Simulation summary

When one O guest atom on free-standing monolayer 1H-MoS2 with a top-and-bottom pair of V_S (closest possible) (at the landing position) is calculated with HSE06-D3(BJ) on r²SCAN+rVV10 geometries, the computed E_gap(Γ) for a sheet supercell of 79 atoms is 1.77 eV.
When the reaction SiH3I* → SiH3* + I* on Co/Si-terminated CoSi2(110) is calculated with RPBE//rev-vdW-DF2 (remark: it probably has a faster way to split), the E_a from the adsorbed reactant is 0.09 eV and the energy of the activated complex relative to the reactant in the gas phase is -0.45 eV.
When an interstitial O2 molecule in amorphous In-Ga oxide (In:Ga = 1:5) (mean over sites beside voids) is calculated with DD-PBE0 (remark: a learned potential made the glass; not checked against measurements, and a related check on crystals missed), the effective U of the defect is 0.39 eV.
We ran PBEsol on the band of the Mo-O stretch of O bonded to Mo (one mode per cell) at the reacting site after the step MoO2Cl2 → MoO2Cl* + Cl* on bare Ge(100), with buckled dimers (p(2×2)) (1.3 nm² cell) (remark: not checked against measurements; the product may have lower forms) and found that its IR intensity per cell with the field normal to the surface is 0.7 km/mol.
When the V_As-H_i associate in gallium arsenide (M_tot = 0 μ_B at q = +2, M_tot = 1 μ_B at q = +1, metastable state at q = +1) is calculated with DD-r²SCAN (remark: one charge is never the lowest (negative U); such values missed their lab check), the vertical PL energy, conduction band electron captured by the defect at q = +2 is 0.18 eV, the vertical optical transition energy for electron ionization at q = +1 is 1.16 eV, the classical (Franck-Condon) emission energy for radiative hole capture at charge +1 is 0.19 eV and the optical ionization energy (vertical) for hole detrapping from charge +2 is 1.17 eV.
When an In atom (bonded to 6 O at 2.08 to 2.42 Å) in indium gallium oxide (amorphous, 2 In per 1 Ga) (pristine, quenched model 8) is calculated with r²SCAN with semicore states (remark: such values missed their lab check, which had only other elements; a learned potential made the glass), the C_Q(¹¹⁵In) is 330 MHz.
When the band of the C-H stretch of CH3 bonded to N (one mode per cell) at the reacting site after the step B-O-H* + Hf(NMe2)4 → B-O-Hf(NMe2)3* + HNMe2 (earlier: BCl3 binds at O-H and loses Cl as HCl, then H2O replaces the grafted group's Cl with OH, releasing HCl (twice)) on α-cristobalite SiO2(101) surface with 4.9 single silanol groups per nm² (1.6 nm² surface cell) is calculated with rev-vdW-DF2 (remark: the product may have lower forms), the mean length of the bonds involved in the stretch is 1.108 angstrom.
When the (0001) surface plane of molybdenum disilicide [No. 180] (silicon atom 2.21 Å under the top atom of a C40-type slab, 19.7 Å thick, cut across an interlayer gap of 2.19 Å, molybdenum and silicon terminating both faces, geometry optimized in a (1×1) cell) is calculated with r2SCAN (remark: treated as a metal, though r2SCAN gives it a small gap), the vertical shift from the bulk lattice site (positive towards the vacuum) is 0.01 angstrom, the lateral atomic relaxation from the bulk-truncated position is 0.03 angstrom, the QTAIM atomic charge is -0.04 e and the d_min(Si-Mo) is 2.436 angstrom.
When N on O's site next to interstitial Cu in α-Al2O3 [R-3c] (charge +2, spin 1, about C1 symmetry, nucleus: O with 4 Al at 1.86 to 1.99 Å, 4.59 Å from the atom with the most spin) is calculated with DD-PBE0 on HSE06 geometries, the ¹⁷O isotropic hyperfine coupling constant is -4.69 MHz, the ¹⁷O anisotropic HFCC A_aniso (A∥ = A_iso + 2A_aniso) is -2.11 MHz, the C_Q(¹⁷O) is 2.42 MHz and the local spin population from Voronoi analysis is 0.023 electrons.
When the splitting of the silicon model compound SiH(SiH3)2-SiH3 at the Si-Si bond by HF in water (with 1 more explicit water and 1 M etchant, adduct-forming associative path) is calculated with ωB97M-V/SMD//B3LYP-D4 (remark: this method missed its lab check; the change with temperature is unreliable), the activation free energy at 80 °C (largest rise from the reactants or any earlier minimum) is 167.5 kJ/mol and the lg(k/s⁻¹) per bond from Eyring theory at 80 °C and c(etchant) = 1 mol/L is -11.9.
We ran r²SCAN+rVV10 on CO on clean NiO(100) (adsorbed as the whole molecule, 0.73 per square nanometre) (remark: no Hubbard U) and found that its shortest adsorbate–surface C–Ni distance is 1.88 angstrom and its largest Δd(C-O) on adsorption is 0.006 angstrom.
When the band of the W-F stretch of F bonded to W (mixed with the bend of OH bonded to Ga and W; the higher in wavenumber of 2 such; one mode per cell) at the reacting site after the step O-H* + WF6 → O-WF5* + HF on amorphous InGaZnO4 surface model (OH coverage = 6.9 nm⁻²) (1.2 nm² surface cell) is calculated with r²SCAN+rVV10 (remark: one small patch, and a learned potential made the glass; the product may have lower forms), the mean length of the bonds involved in the stretch is 1.865 angstrom, the Cartesian force constant of the bonded pair projected onto the bond axis is 24.3 eV/Å² and the band composition (share of the assigned motion) is 53 %.
When the O_i-V_Ca associate in calcium monosilicide [No. 63] is calculated with PBEsol (remark: not checked against measurements; only metastable, as the same atoms are lower as a pair), the formation energy relative to the most stable O site in the extreme Ca-rich limit, where a native defect has zero formation energy is 3.65 eV, the formation energy relative to the most stable O site in the extreme Si-rich limit, where a native defect has zero formation energy is 0.83 eV and the formation energy relative to the most stable O site, at the midpoint of the chemical potential range is 2.11 eV.
We ran HSE06 ΔSCF on r²SCAN+rVV10 geometries on an F atom (bonded to C; F-C 1.31 Å; one of 2 alike) of intact adsorbed hexafluorobutadiene on clean MgO(100) (0.71 nm⁻² coverage) (remark: not checked against measurements; at best metastable, as a reacted form is lower) and found that its E_B(F 1s) minus E_B of F bonded to C in gaseous C4F6 (F–C 1.31 Å) is -2.06 eV.
When one impact of a neutral 25 eV Cl atom on fluorinated (-111)-oriented surface of monoclinic-phase HfO2 with fluorine at 18.3 atoms per square nanometre (incidence ⊥ surface, F 1.14 Å off the incident axis at height 1.0 Å, Hf 1.30 Å off it at depth 0.5 Å, slab T = 0 K, depth from the top host atom (+ below, − above)) is calculated with r²SCAN molecular dynamics (remark: one trajectory, not a mean), the shortest projectile–atom distance in the 35.4 fs snapshot is 1.89 angstrom, the shortest projectile–atom distance in the 41.6 fs snapshot is 1.96 angstrom, the shortest projectile–atom distance in the 74.3 fs snapshot is 2.31 angstrom, the shortest projectile–atom distance in the 106.4 fs snapshot is 2.46 angstrom, the shortest projectile–atom distance in the 152.2 fs snapshot is 3.12 angstrom and the shortest projectile–atom distance in the 211.3 fs snapshot is 3.04 angstrom.
When an isolated slab with 6 metal-atom layers built from bulk ferroelectric Pca21 HfO2 in the (100) orientation (polar axis ∥ c, uncapped, 1×2 cell, Hf-site Ba doping in the first subsurface cation plane, 1 Ba and 1 O vacancy per 51 Å²) is calculated with r²SCAN+rVV10 (remark: not checked against measurements; includes a lasting rearrangement of the host), the average bond-vector change from doping in cation layer 1, counting from the doped side is 0.65 angstrom, the average bond-vector change from doping in cation layer 2, counting from the doped side is 0.63 angstrom, the average bond-vector change from doping in cation layer 3, counting from the doped side is 0.17 angstrom, the average bond-vector change from doping in cation layer 4, counting from the doped side is 0.04 angstrom, the average bond-vector change from doping in cation layer 5, counting from the doped side is 0.02 angstrom and the average bond-vector change from doping in cation layer 6, counting from the doped side is 0.01 angstrom.
We ran r2SCAN on an O atom (bonded to 2 Ga and 2 Zn; 3.02 Å from the defect) at an O vacancy (charge +2; the missing O was bonded to 4 Zn; nearest metals Zn at 2.3 Å, Zn at 2.5 Å, Zn at 2.7 Å, Zn at 2.7 Å and Ga at 3.3 Å) in gallium zinc oxide (amorphous, 1 Ga per 1 Zn) (remark: not checked against measurements; a learned potential made the glass; without the cell's charged background, about 0.2 eV higher per unit of positive charge; with the core hole its sign may differ) and found that its O 1s binding energy shift in the initial-state approximation, relative to the O mean in the pristine film is -0.19 eV and its initial-state ΔBE(O 1s) vs. the same atom without the defect is -0.08 eV.
We ran r²SCAN with HSE06 band edges + a hydrogenic model with r²SCAN's band mass on the point defect P_i in rutile germanium dioxide [No. 136] (with Δμ_P = 0 eV relative to the elemental phase) (remark: a lower state may be missing; not checked against measurements) and found that its defect formation energy of the +2 charge state for E_F at the valence band edge is -0.13 eV.
When the Cd_Ga-V_N associate in gallium nitride (charge +2, atom: Ga with 3 N at 1.87 to 1.88 Å, 2.3 Å from the defect) is calculated with HSE06 ΔSCF on r²SCAN geometries (remark: such values missed their lab check, which had only other elements), the change in gallium 2p binding energy from its perfect-crystal value is 1.77 eV.
When a single Fe adatom on W(211) is calculated with PBEsol (remark: the same calculation in r2SCAN+rVV10 missed its lab check on barriers), the lowest hopping diffusion barrier is 0.569 eV, the activation energy for adatom hopping in the second easiest direction is 1.701 eV and the adatom–substrate atom exchange barrier is 1.877 eV.
When subsurface interstitial H in stepped Ir(211) (11 H adatoms per cell (15.1 nm⁻²), the most weakly bound one moved to its preferred site between 2.15 and 4.3 Å deep while the rest remain adsorbed) is calculated with r²SCAN+rVV10 on rescaled rev-vdW-DF2 geometries (remark: the same calculation in rev-vdW-DF2 missed its lab check on pure metals), the relative energy vs. surface H is 1.57 eV.
We ran PBEsol on HSE06 geometries on the Hf_Zr-La_Zr associate in monoclinic zirconia [No. 14] (charge 0, spin 1/2, about C1 symmetry, nucleus: Zr with 7 O at 2.04 to 2.25 Å, 3.19 Å from the atom with the most spin) (remark: a lower, rearranged state exists; the isotropic part is numerically unsure by about 3 MHz; the isotropic part lacks core polarization) and found that its isotropic ⁹¹Zr HFCC is 4.25 MHz.
We ran HSE06 on the point defect Gd_Ti in anatase titanium dioxide [No. 141] and found that its d_min(Gd–O), q = +2 is 2.12 angstrom, its displacement of Gd from the lattice site in charge state +2 is 0.15 angstrom, its d_min(Gd–O), q = +1 is 2.15 angstrom and its displacement of Gd from the lattice site in charge state +1 is 0.14 angstrom.
We ran LAK on r²SCAN geometries on an O atom (bonded to 2 Ga and 1 Zn; 1.82 Å from the defect) at interstitial H (charge -1; as a hydroxyl; nearest metals Ga at 2.4 Å, Ga at 2.6 Å, Ga at 2.6 Å, Zn at 2.7 Å and Zn at 2.8 Å) in a-In–Ga–Zn–O with cation ratio In:Ga:Zn = 1:1:4 (remark: such values missed their lab check; a learned potential made the glass; it may ionize in a larger cell; metals trap two of the electrons, and in HSE06 such forms are almost never as stable as charge +1; includes a lasting rearrangement of the glass) and found that its ¹⁷O QCC (C_Q) is 4.32 MHz.